YP5 (P21/m)
functional: r²SCAN
closest atom–atom distance: 2.160 Å